## amorphous gallium zinc oxide with an atomic Ga:Zn ratio of 2:1, H atom (neighbours Ga at 1.56 Å (which has 3 O), Ga at 1.87 Å (4 O); nearest O at 2.43 and 2.45 Å) at an O vacancy holding two H (charge 0; as two H on metals; the missing O was bonded to 3 Ga; nearest metals Ga at 1.6 Å, Ga at 2.2 Å, Ga at 3.1 Å, Zn at 3.2 Å and Ga at 3.3 Å)
LAK on r2SCAN geometries results
remark: such values missed their lab check, which had only other elements; a learned potential made the glass
quadrupole coupling C_Q of ²H: 0.095 MHz
field-gradient asymmetry η: 0.17

## amorphous mixed oxide of indium, gallium and zinc in the atomic proportions 3:1:2, H atom (neighbours In at 1.95 Å (which has 5 O), In at 2.14 Å (5 O), In at 2.43 Å (5 O); nearest O at 2.59 and 2.69 Å) at an O vacancy holding one H (charge +1; as H on metal; the missing O was bonded to 4 In; nearest metals In at 2.1 Å, In at 2.3 Å, In at 2.3 Å, In at 2.5 Å and Ga at 3.5 Å)
LAK on r2SCAN geometries results
remark: such values missed their lab check, which had only other elements; a learned potential made the glass
quadrupole coupling C_Q of ²H: 0.035 MHz
field-gradient asymmetry η: 0.33

## amorphous mixed oxide of indium, gallium and zinc in the atomic proportions 4:2:3, H atom (of a hydroxyl; nearest O at 0.971 and 1.96 Å; its O has In at 2.08 Å (which has 6 O), In at 2.20 Å (5 O)) at interstitial H (charge +1; as a hydroxyl; nearest metals Ga at 2.4 Å, Zn at 2.5 Å, In at 2.5 Å, Zn at 2.7 Å and In at 2.7 Å)
LAK on r2SCAN geometries results
remark: such values missed their lab check, which had only other elements; a learned potential made the glass
quadrupole coupling C_Q of ²H: 0.270 MHz
field-gradient asymmetry η: 0.07

## amorphous mixed oxide of indium, gallium and zinc in the atomic proportions 2:1:1, H atom (neighbours Zn at 1.67 Å (which has 3 O), In at 1.92 Å (4 O); nearest O at 2.67 and 2.68 Å) at an O vacancy holding one H (charge -1; as H on metal; the missing O was bonded to 3 In and 1 Zn; nearest metals Zn at 1.8 Å, In at 2.2 Å, In at 2.7 Å, In at 2.8 Å and In at 3.4 Å)
r2SCAN meta-GGA results
remark: such values missed their lab check, which had only other elements; a learned potential made the glass; it may ionize in a larger cell; metals trap two of the electrons, and in HSE06 such forms are almost never as stable as charge +1
quadrupole coupling C_Q of ²H: 0.060 MHz
field-gradient asymmetry η: 0.33

## amorphous indium zinc oxide with an atomic In:Zn ratio of 1:3, H atom (neighbours Zn at 1.64 Å (which has 3 O), Zn at 1.70 Å (3 O); nearest O at 2.74 and 2.75 Å; H at 2.15 Å) at an O vacancy holding two H (charge 0; as two H on metals; the missing O was bonded to 1 In and 3 Zn; nearest metals Zn at 1.9 Å, Zn at 2.1 Å, Zn at 2.2 Å, In at 2.3 Å and Zn at 3.0 Å)
LAK on r2SCAN geometries results
remark: such values missed their lab check, which had only other elements; a learned potential made the glass
quadrupole coupling C_Q of ²H: 0.077 MHz
field-gradient asymmetry η: 0.21

## amorphous mixed oxide of indium, gallium and zinc in the atomic proportions 1:3:2, H atom (neighbours Ga at 1.72 Å (which has 3 O), Ga at 1.74 Å (3 O); nearest O at 2.66 and 2.68 Å) at an O vacancy holding one H (charge +1; as H on metal; the missing O was bonded to 1 In and 2 Ga; nearest metals Ga at 1.9 Å, Ga at 1.9 Å, In at 2.7 Å, Zn at 3.4 Å and In at 3.5 Å)
HSE06 on r2SCAN geometries results
remark: such values missed their lab check, which had only other elements; a learned potential made the glass
quadrupole coupling C_Q of ²H: 0.073 MHz
field-gradient asymmetry η: 0.27

## InGaZnO4 in the amorphous phase, H atom (of a hydroxyl; nearest O at 0.976 and 2.19 Å; its O has Ga at 1.95 Å (which has 4 O), Ga at 1.95 Å (5 O)) at interstitial H (charge -1; as a hydroxyl; nearest metals Ga at 2.4 Å, Ga at 2.5 Å, Zn at 2.8 Å, Ga at 2.9 Å and Ga at 3.1 Å)
HSE06 on r2SCAN geometries results
remark: such values missed their lab check, which had only other elements; a learned potential made the glass; metals trap two of the electrons, and in HSE06 such forms are almost never as stable as charge +1
quadrupole coupling C_Q of ²H: 0.267 MHz
field-gradient asymmetry η: 0.09

## amorphous mixed oxide of indium, gallium and zinc in the atomic proportions 5:1:3, H atom (neighbours Zn at 1.63 Å (which has 3 O), Zn at 1.66 Å (3 O); nearest O at 2.49 and 2.58 Å) at interstitial H (charge -1; as H on metal; nearest metals Zn at 1.6 Å, Zn at 1.7 Å, Zn at 2.9 Å, In at 2.9 Å and Ga at 3.0 Å)
LAK on r2SCAN geometries results
remark: such values missed their lab check, which had only other elements; a learned potential made the glass; usually not the lowest form at this charge
quadrupole coupling C_Q of ²H: 0.092 MHz
field-gradient asymmetry η: 0.11

## amorphous mixed oxide of indium, gallium and zinc in the atomic proportions 2:3:1, H atom (neighbours Ga at 1.61 Å (which has 4 O), In at 2.19 Å (5 O); nearest O at 2.49 and 2.59 Å) at an O vacancy holding one H (charge +1; as H on metal; the missing O was bonded to 1 In and 2 Ga; nearest metals Ga at 1.8 Å, In at 2.2 Å, Ga at 2.9 Å, Ga at 3.4 Å and Ga at 3.6 Å)
HSE06 on r2SCAN geometries results
remark: such values missed their lab check, which had only other elements; a learned potential made the glass; includes a lasting rearrangement of the glass
quadrupole coupling C_Q of ²H: 0.063 MHz
field-gradient asymmetry η: 0.30

## amorphous mixed oxide of indium, gallium and zinc in the atomic proportions 1:1:2, H atom (of a hydroxyl; nearest O at 0.996 and 1.70 Å; its O has Zn at 1.95 Å (which has 4 O), Zn at 2.13 Å (4 O), In at 2.22 Å (6 O)) at interstitial H (charge -1; as a hydroxyl; nearest metals Zn at 2.3 Å, Zn at 2.4 Å, In at 2.5 Å, Ga at 2.6 Å and Ga at 2.8 Å)
LAK on r2SCAN geometries results
remark: such values missed their lab check, which had only other elements; a learned potential made the glass; it may ionize in a larger cell; metals trap two of the electrons, and in HSE06 such forms are almost never as stable as charge +1
quadrupole coupling C_Q of ²H: 0.197 MHz
field-gradient asymmetry η: 0.07

## amorphous indium zinc oxide with an atomic In:Zn ratio of 2:1, H atom (of a hydroxyl; nearest O at 0.996 and 1.73 Å; its O has Zn at 2.05 Å (which has 4 O), In at 2.21 Å (6 O), Zn at 2.30 Å (5 O)) at interstitial H (charge +1; as a hydroxyl; nearest metals Zn at 2.4 Å, In at 2.7 Å, In at 2.7 Å, Zn at 2.8 Å and In at 2.9 Å)
LAK on r2SCAN geometries results
remark: such values missed their lab check, which had only other elements; a learned potential made the glass; includes a lasting rearrangement of the glass
quadrupole coupling C_Q of ²H: 0.202 MHz
field-gradient asymmetry η: 0.02

## In2O3 in the amorphous phase, H atom (neighbours In at 1.82 Å (which has 5 O), In at 2.03 Å (5 O); nearest O at 2.73 and 2.78 Å) at interstitial H (charge -1; as H on metal; nearest metals In at 1.8 Å, In at 2.0 Å, In at 3.1 Å, In at 3.4 Å and In at 3.4 Å)
r2SCAN meta-GGA results
remark: such values missed their lab check, which had only other elements; a learned potential made the glass; usually not the lowest form at this charge; includes a lasting rearrangement of the glass
quadrupole coupling C_Q of ²H: 0.067 MHz
field-gradient asymmetry η: 0.06

## amorphous indium gallium oxide with an atomic In:Ga ratio of 1:2, H atom (neighbours In at 1.87 Å (which has 5 O), In at 1.88 Å (5 O); nearest O at 2.47 and 2.47 Å) at interstitial H (charge -1; as H on metal; nearest metals In at 1.9 Å, In at 1.9 Å, Ga at 2.7 Å, Ga at 2.8 Å and Ga at 3.3 Å)
r2SCAN meta-GGA results
remark: such values missed their lab check, which had only other elements; a learned potential made the glass; usually not the lowest form at this charge
quadrupole coupling C_Q of ²H: 0.067 MHz
field-gradient asymmetry η: 0.17

## amorphous mixed oxide of indium, gallium and zinc in the atomic proportions 10:1:1, H atom (neighbours In at 1.80 Å (which has 4 O), In at 1.99 Å (5 O); nearest O at 2.45 and 2.56 Å) at an O vacancy holding one H (charge -1; as H on metal; the missing O was bonded to 4 In; nearest metals In at 2.2 Å, In at 2.4 Å, In at 2.5 Å, In at 2.6 Å and In at 2.6 Å)
r2SCAN meta-GGA results
remark: such values missed their lab check, which had only other elements; a learned potential made the glass; it may ionize in a larger cell; metals trap two of the electrons, and in HSE06 such forms are almost never as stable as charge +1
quadrupole coupling C_Q of ²H: 0.063 MHz
field-gradient asymmetry η: 0.28

## amorphous gallium zinc oxide with an atomic Ga:Zn ratio of 5:1, H atom (of a hydroxyl; nearest O at 1.004 and 1.61 Å; its O has Ga at 1.89 Å (which has 5 O), Ga at 1.90 Å (5 O)) at interstitial H (charge +1; as a hydroxyl; nearest metals Zn at 2.4 Å, Ga at 2.6 Å, Ga at 2.6 Å, Zn at 2.8 Å and Zn at 2.8 Å)
HSE06 on r2SCAN geometries results
remark: such values missed their lab check, which had only other elements; a learned potential made the glass
quadrupole coupling C_Q of ²H: 0.178 MHz
field-gradient asymmetry η: 0.11

## Ga2O3 in the amorphous phase, H atom (of a hydroxyl; nearest O at 0.975 and 1.89 Å; its O has Ga at 1.95 Å (which has 5 O), Ga at 1.96 Å (5 O)) at interstitial H (charge +1; as a hydroxyl; nearest metals Ga at 2.3 Å, Ga at 2.4 Å, Ga at 2.5 Å, Ga at 2.7 Å and Ga at 3.1 Å)
r2SCAN meta-GGA results
remark: such values missed their lab check, which had only other elements; a learned potential made the glass
quadrupole coupling C_Q of ²H: 0.255 MHz
field-gradient asymmetry η: 0.09